{"formula": "RbCdSbF₆", "sg": "P3", "xc": "HSE06", "computed least direct gap [eV]": 5.54, "computed band gap with spin-orbit coupling [eV]": 5.34, "computed least direct gap with spin-orbit coupling [eV]": 5.51}